Simulation summary

Calculations on YSc2Sb [Cmcm] with r2SCAN+rVV10 yield a Sb 5p orbital occupancy per atom of 4.0 and an antimony 5p band centre (filled states only, Fermi level at zero) of -3.48 eV.
Calculations on Sr$_{3}$CaMn$_{3}$TiO$_{12}$ [Pma2, #28] with r2SCAN+U shifted to the HSE06 gap yield a refractive index n$_{a}$ at 589 nm of 2.87, an index of refraction for b-polarized light (589 nm) of 2.81 and a n$_{c}$(589 nm) of 2.76.
With r2SCAN, we obtain for Mg$_{2}$PdIn$_{5}$ [Cmcm, #63] an unscreened plasma energy of the conduction electrons of 5.91 eV, a smallest principal Drude plasma energy ħω_p of 4.36 eV, a first (lowest) plasmon energy of 11.50 eV, a plasmonic FOM (−Re ε/Im ε) at 633 nm of 1.5, a total solar absorptance of an opaque surface of 17 % and a luminous transmittance of a 10 nm thick film of 15 %.
With r2SCAN, we obtain for La$_{2}$CoRhN [P4/mmm, #123] an elastic modulus c$_{11}$ of 177 GPa, an elastic modulus c$_{12}$ of 72.7 GPa, an elastic modulus c$_{13}$ of 55.5 GPa, an elastic modulus c$_{33}$ of 270 GPa, an elastic modulus c$_{44}$ of 22.6 GPa and an elastic modulus c$_{66}$ of 37.3 GPa.
With r2SCAN, we obtain for O3-NaVS$_{2}$ a V 3d orbital occupancy per atom of 3.6, a vanadium 3d band centre (filled states only, Fermi level at zero) of -2.05 eV, a S 3p orbital occupancy per atom of 4.9 and a sulfur 3p band centre (filled states only, Fermi level at zero) of -3.30 eV.
Calculations on Tl2ScPaTe4 [P2/m] with r2SCAN+rVV10 yield a scandium electric field gradient (V$_{zz}$) of -0.58 ×10²¹ V/m², a η$_{Q}$(Sc) of 0.29, a Sc quadrupolar coupling constant C$_{Q}$ (absolute value) of 3.09 MHz and a Sc NQR frequency ν$_{NQR}$ (highest line) of 0.656 MHz.
With r2SCAN, we obtain for CmZnSbO [P4/nmm, #129] a separation of the two highest valence bands in the VBM spin channel of 0.00 eV.
Calculations on Ba$_{3}$WN$_{4}$ [Pnma, #62] with r2SCAN yield a calculated direct band gap with SOC of 2.49 eV.
Calculations on Sr$_{2}$Zn$_{3}$Ga [Cm, #8] with r2SCAN yield a ΔE$_{f}$ of -0.34 eV per atom.
Calculations on RaPdCl$_{5}$ [Immm, #71] with r2SCAN+rVV10 yield a m*$_{h}$,a of 0.044 m_0 and a m*$_{h}$,b of 3.3 m_0.
With r2SCAN, we obtain for TlTaS$_{3}$ [Pnma, #62] a Tl 6s orbital occupancy per atom of 1.8, a DOS-weighted average of E − E$_{VBM}$ over occupied Tl 6s states of -4.17 eV, a Tl 6p orbital occupancy per atom of 0.9, a Ta 5d orbital occupancy per atom of 3.5, a S 3p orbital occupancy per atom of 4.5 and a DOS-weighted average of E − E$_{VBM}$ over occupied S 3p states of -2.56 eV.
With r2SCAN, we obtain for CaNi$_{5}$P$_{2}$ [Immm, #71] a total magnetic moment per atom of 0.07 μ_B/atom.
Calculations on SrIn$_{3}$ [Cmcm, #63] with r2SCAN yield a ΔE$_{f}$ of -0.45 eV per atom.
Calculations on AgCuO2 [C2/m] with r2SCAN yield an elastic modulus c$_{44}$ of 12.9 GPa, an elastic modulus c$_{55}$ of 10.4 GPa, an elastic modulus c$_{66}$ of 9.3 GPa, an elastic modulus c$_{15}$ of 4.9 GPa, an elastic modulus c$_{25}$ of -1.1 GPa and an elastic modulus c$_{35}$ of -11.7 GPa.
With r2SCAN+rVV10, we obtain for InRhI$_{6}$ [C2, #5] a CBM effective mass of 1.40 m_0.
Calculations on K$_{2}$P$_{3}$ [Fmmm, #69] with r2SCAN+rVV10 yield an energy spacing of the two uppermost valence bands of 0.76 eV.
Calculations on AuScS2 [R3m] with r2SCAN yield a CBM effective mass of 0.47 m_0.
Calculations on LiGaSnSe4 [I-4] with r2SCAN+rVV10 yield a formation energy relative to the convex hull of 25 meV/atom, a cohesion energy of 3.46 eV per atom, a theoretical density of 4.65 g/cm^3 and an E$_{form}$ (SOC) of -0.759 eV per atom.
Calculations on ordered Hf$_{0.5}$Ti$_{0.5}$I$_{3}$ [C2/m, #12] with r2SCAN+U+rVV10 yield an elastic modulus c$_{44}$ of 4.9 GPa, an elastic modulus c$_{55}$ of 5.2 GPa, an elastic modulus c$_{66}$ of 8.6 GPa, an elastic modulus c$_{15}$ of -0.5 GPa, an elastic modulus c$_{25}$ of 0.7 GPa and an elastic modulus c$_{35}$ of -0.1 GPa.
Calculations on AgCoTe$_{2}$ [R$\bar{3}$m, #166] with r2SCAN+rVV10 yield a shear modulus μ of 14.3 GPa, a modulus of elasticity in tension of 39.8 GPa, a Poisson's ratio of 0.40, a theoretical density of 7.18 g/cm^3, a B of 59.1 GPa and a universal elastic anisotropy index of 13.
Calculations on Y$_{2}$Mn$_{3}$RuSi$_{4}$ [P$\bar{4}$m2, #115] with r2SCAN yield a calculated energy band gap of 0.00 eV.
With r2SCAN, we obtain for NiRu$_{3}$Sb$_{8}$ [P2/m, #10] an unscreened plasma frequency of 2.16 eV, an rms Fermi velocity ⟨v_F²⟩^(1/2) of 3.86 ×10⁵ m/s, a ρλ of 49.2 ×10⁻¹⁶ Ω m², a ħω_p,min of 1.26 eV, a max. plasma freq. of 3.12 eV and a ρ$_{0λ}$ along the best axis of 30.1 ×10⁻¹⁶ Ω m².
Calculations on PdZrTe$_{2}$ [P2$_{1}$/c, #14] with r2SCAN+rVV10 yield a N_4d(E$_{F}$) of Pd in states/(eV·Pd atom) of 0.080, a N_4d(E$_{F}$) of Zr in states/(eV·Zr atom) of 0.22, a N_5s(E$_{F}$) of Te in states/(eV·Te atom) of 0.001 and a N_5p(E$_{F}$) of Te in states/(eV·Te atom) of 0.082.
With r2SCAN, we obtain for Mg$_{4}$Ni$_{3}$Rh [R$\bar{3}$m, #166] an interband part of Im ε(ω) at a photon energy of 0.5 eV of 66, an interband part of Im ε(ω) at a photon energy of 0.75 eV of 52, an interband part of Im ε(ω) at a photon energy of 1 eV of 39, an interband part of Im ε(ω) at a photon energy of 1.25 eV of 30, an interband part of Im ε(ω) at a photon energy of 1.5 eV of 24 and an interband part of Im ε(ω) at a photon energy of 2 eV of 12.